Computed values

At the r2SCAN meta-GGA level, Ba₃SiO₅ [No. 140] shows a G-modulus of 40.0 GPa, an elastic modulus of 103 GPa, a Poisson's ratio ν of 0.29, a ρ of 5.75 g/cm3, a modulus of hydrostatic compression of 82.1 GPa and a Ranganathan–Ostoja-Starzewski anisotropy index of 0.30.
According to r2SCAN meta-GGA, Zn₁₀Cu₂Hf [No. 69] has a G-modulus of 63.8 GPa, an elastic modulus of 162 GPa, a Poisson's ratio ν of 0.27, a ρ of 8.73 g/cm3, a modulus of hydrostatic compression of 116 GPa and a Ranganathan–Ostoja-Starzewski anisotropy index of 0.24.
According to r2SCAN meta-GGA, Ga₂CuZr [No. 123] has a G-modulus of 71.8 GPa, an elastic modulus of 180 GPa, a Poisson's ratio ν of 0.25, a ρ of 7.64 g/cm3, a modulus of hydrostatic compression of 122 GPa and a Ranganathan–Ostoja-Starzewski anisotropy index of 0.16.
According to r2SCAN meta-GGA, Ga₂Ni₃S₂ [No. 166] has a G-modulus of 41.8 GPa, an elastic modulus of 109 GPa, a Poisson's ratio ν of 0.31, a ρ of 6.37 g/cm3, a modulus of hydrostatic compression of 94.8 GPa and a Ranganathan–Ostoja-Starzewski anisotropy index of 1.2.
According to r2SCAN meta-GGA, AgRhTeO6 [P-31c] has a G-modulus of 24.1 GPa, an elastic modulus of 66.5 GPa, a Poisson's ratio ν of 0.38, a ρ of 6.50 g/cm3, a modulus of hydrostatic compression of 75.7 GPa and a Ranganathan–Ostoja-Starzewski anisotropy index of 13.
At the r2SCAN+rVV10 level, Sn₃AuSb₂ [No. 71] shows a G-modulus of 23.8 GPa, an elastic modulus of 63.5 GPa, a Poisson's ratio ν of 0.33, a ρ of 8.59 g/cm3, a modulus of hydrostatic compression of 62.7 GPa and a Ranganathan–Ostoja-Starzewski anisotropy index of 2.2.
At the r2SCAN meta-GGA level, MoRhP [Pnma] shows a G-modulus of 111 GPa, an elastic modulus of 290 GPa, a Poisson's ratio ν of 0.31, a ρ of 9.39 g/cm3, a modulus of hydrostatic compression of 252 GPa and a Ranganathan–Ostoja-Starzewski anisotropy index of 0.53.
At the r2SCAN meta-GGA level, ScAgSe₂ [No. 164] shows a G-modulus of 22.0 GPa, an elastic modulus of 59.5 GPa, a Poisson's ratio ν of 0.36, a ρ of 5.92 g/cm3, a modulus of hydrostatic compression of 68.6 GPa and a Ranganathan–Ostoja-Starzewski anisotropy index of 1.2. Experiment gives ScAgSe2 (orthorhombic, AgErSe2 type, P212121) a density of 5.33 g/cm³ (X-ray density).
At the r2SCAN+rVV10 level, Ag2CdSiTe2Se2 [C2] shows a G-modulus of 13.7 GPa, an elastic modulus of 37.4 GPa, a Poisson's ratio ν of 0.36, a ρ of 5.73 g/cm3, a modulus of hydrostatic compression of 45.0 GPa and a Ranganathan–Ostoja-Starzewski anisotropy index of 0.77.
At the r2SCAN meta-GGA level, ScIr5Al4 [P4/mmm] shows a G-modulus of 112 GPa, an elastic modulus of 288 GPa, a Poisson's ratio ν of 0.29, a ρ of 13.1 g/cm3, a modulus of hydrostatic compression of 227 GPa and a Ranganathan–Ostoja-Starzewski anisotropy index of 0.42.
According to r2SCAN meta-GGA, Yb4OCl6 [P63mc] has a G-modulus of 17.3 GPa, an elastic modulus of 46.2 GPa, a Poisson's ratio ν of 0.34, a ρ of 6.32 g/cm3, a modulus of hydrostatic compression of 46.7 GPa and a Ranganathan–Ostoja-Starzewski anisotropy index of 0.13.
At the r2SCAN meta-GGA level, MgZn2Al3 [Immm] shows a G-modulus of 30.1 GPa, an elastic modulus of 79.3 GPa, a Poisson's ratio ν of 0.32, a ρ of 3.81 g/cm3, a modulus of hydrostatic compression of 72.6 GPa and a Ranganathan–Ostoja-Starzewski anisotropy index of 0.74.